amorphous In-Ga-Zn oxide (In:Ga:Zn = 5:1:3), O atom (neighbours Zn at 1.88 Å (which has 4 O), Zn at 1.91 Å (4 O), In at 2.07 Å (5 O); 3.73 Å from the defect) at an O vacancy (charge 0; the missing O was bonded to 3 In; nearest metals In at 2.0 Å, Zn at 2.2 Å, In at 2.4 Å, In at 2.5 Å and In at 2.9 Å), 1 eV broadening, energy scale calibrated to ZnO's measured peak by LAK with a full core hole on r2SCAN geometries (remark: such values missed their lab check; a learned potential made the glass; the structure isn't a minimum in HSE06; it may ionize in a larger cell) -> X-ray absorption onset E_onset at the O K edge (0.25 Mb criterion) 531.44 eV, E_centroid (O K-edge XAS, 528–548 eV) 538.50 eV, location of the 1st of 3 maxima in the O K-edge absorption cross-section 536.5 eV, energy of the 2nd of 3 maxima in the oxygen K-edge X-ray absorption spectrum 540.0 eV, oxygen K-edge NEXAFS peak position (3rd peak out of 3) 546.5 eV
amorphous InGaZnO4, O atom (neighbours Zn at 1.94 Å (which has 5 O), Ga at 1.95 Å (5 O), Ga at 2.02 Å (5 O), Zn at 2.08 Å (5 O)), defect-free, quenched sample 6, 1 eV broadening, energy scale calibrated to ZnO's measured peak by r2SCAN with half a core hole (remark: such values missed their lab check; a learned potential made the glass) -> X-ray absorption onset E_onset at the O K edge (0.25 Mb criterion) 532.63 eV, E_centroid (O K-edge XAS, 528–548 eV) 539.51 eV, location of the 1st of 2 maxima in the O K-edge absorption cross-section 535.1 eV, energy of the 2nd of 2 maxima in the oxygen K-edge X-ray absorption spectrum 541.3 eV
amorphous oxide with a metal composition of In:Ga:Zn = 2:1:1, O atom (neighbours Zn at 1.96 Å (which has 4 O), In at 2.10 Å (6 O), In at 2.12 Å (5 O), In at 2.30 Å (6 O)), non-defective cell, melt-quench realization 4, spectrum broadened by 1 eV, photon energies calibrated using the experimental ZnO peak by LAK with a full core hole on r2SCAN geometries (remark: such values missed their lab check; a learned potential made the glass) -> X-ray absorption onset E_onset at the O K edge (0.25 Mb criterion) 531.86 eV, E_centroid (O K-edge XAS, 528–548 eV) 538.57 eV, location of the 1st of 2 maxima in the O K-edge absorption cross-section 533.3 eV, energy of the 2nd of 2 maxima in the oxygen K-edge X-ray absorption spectrum 537.5 eV
amorphous oxide with a metal composition of In:Ga:Zn = 1:1:2, O atom (neighbours Ga at 1.84 Å (which has 5 O), Zn at 1.91 Å (4 O), Zn at 1.97 Å (4 O)), non-defective cell, melt-quench realization 3, spectrum broadened by 1 eV, photon energies calibrated using the experimental ZnO peak by r2SCAN with a full core hole (remark: such values missed their lab check; a learned potential made the glass) -> X-ray absorption onset E_onset at the O K edge (0.25 Mb criterion) 532.10 eV, E_centroid (O K-edge XAS, 528–548 eV) 538.75 eV, location of the 1st of 2 maxima in the O K-edge absorption cross-section 534.0 eV, energy of the 2nd of 2 maxima in the oxygen K-edge X-ray absorption spectrum 537.3 eV